Computed values

1. kesterite Cu₂HgSnSe₄, (001) biaxial strain, ε = +2%: DFT-LDA computed energy band gap 0.0 eV; vs experiment: unstrained Cu2HgSnSe4 (stannite, I-42m): band gap 0.17 eV (300 K, direct)
2. tetragonal PdPtGaAl in No. 99: LAK computed energy band gap 0.0 eV